When PtRuTa$_2$ (I4/mmm, No. 139) is calculated with PET-OMAD-S (machine-learned potential), the elastic stiffness c44 is 105.9 GPa and the Poisson's ratio (Hill) is 0.349.

When KO$_3$Br (R3m, No. 160) (+2.4% biaxial strain in the (0001) plane) is calculated with HSE06@PBE, the theoretical energy band gap is 5.14 eV.